Calculated properties

| formula | system | theory | remark | ³¹P Fermi contact hyperfine constant [MHz] | anisotropic part of the ³¹P hyperfine tensor, (A∥ − a_iso)/2 [MHz] |
|---|---|---|---|---|---|
| Ga1 P1 | native Ga interstitial, charge +2, spin 1/2, about Td symmetry, nucleus: P with 4 Ga at 2.35 to 2.36 Å, 9.74 Å from the atom with the most spin, mean of 12 alike | DD-PBE0 on HSE06 geometries | the isotropic part lacks core polarization | 5.51 | 0.90 |
| In1 P1 | O atom occupying a P lattice site, charge 0, spin 1/2, about Td symmetry, nucleus: P with 4 In at 2.56 Å, 7.23 Å from the atom with the most spin, mean of 12 alike, the lower in isotropic coupling's size of 2 such | DD-PBE0 on HSE06 geometries | the isotropic part lacks core polarization | 3.55 | 0.34 |